First-principles data

* low-cristobalite SiO2(101) (single-silanol coverage: 4.9 nm⁻²), band of the O-C stretch of CH3 bonded to O (mixed with the Hf-O stretch of O bonded to C and Hf; the higher in wavenumber of 2 such; one mode per cell) at the reacting site after the step O-Hf(OMe)3* + H2O → O-Hf(OH)(OMe)2* + MeOH (earlier: Hf(OMe)4 monomer binds at O-H and loses OMe as MeOH), cell covering 1.6 square nanometres: DFT-PBEsol (remark: the product may have lower forms) average interatomic distance in the bonds that stretch 1.395 angstrom